Calculated properties

| crystal | space group | case | functional | result |
|---|---|---|---|---|
| InGa2AlO6 | C2/c | (110) surface, 13.0 Å film | DFT (r2SCAN) | electron affinity (EA) 4.36 eV |
| Zr₂Ir₂SiGe | Pmn2₁ | - | r²SCAN+rVV10 | formation enthalpy -1.09 eV per atom |
| ZrTi₂N₃ | P3̄m1 | O_N (site 2 of 4), sublattice concentration 1/24 | HSEsol | density of states within about 0.4 eV of the Fermi energy 0.308 states/eV per atom |
| Ir₈ZnSn₁₅ | F4̄3m | - | DFT (r2SCAN) | a-axis lattice constant 12.68 Å |
| Fe₅Ga | C2/m | (100) slab, 3.4 Å slab | DFT (r2SCAN) | density of states within about 0.2 eV of the Fermi energy 0.669 states/eV per atom; highest spin magnetic moment among all atomic sites 3.042 μ_B |
| Sc₃Mn₂IrSn₂Ge | Pm | - | DFT (r2SCAN) | mean atomic volume 19.1 Å³ per atom |
| CsRbTe₃ | Cmc2₁ | (110) slab, 13.7 Å slab | HSE12 | ionisation energy 4.52 eV |
| calcium monoaluminate (CaAl₂O₄) | P2₁/m | Rh_Ca, sublattice concentration 1/4 | PBEsol+DMFT | max. long-lived d moment (PM state) 2.729 μ_B; maximum instantaneous local moment of a d shell 2.773 μ_B |